Calculations on rhombohedral Zn<sub>5</sub>Hg<sub>2</sub>S<sub>6</sub>Te (R3m) with Stillinger-Weber (force field) yield an elastic constant C<sub>44</sub> of 24.76 GPa, a Poisson's ratio ν<sub>H</sub> in the Hill approximation of 0.349, a longitudinal sound speed in the polycrystalline material of 5.024 km s⁻¹, a polycrystalline transverse sound velocity of 2.418 km s⁻¹ and a Θ<sub>D</sub> (elastic) of 286.3 K.

With PET-MAD-S 1.6+D3(BJ) (machine-learned potential), we obtain for LiCaAlF6 (P-31c) a ΔE<sub>f</sub> of -3.91 eV per atom.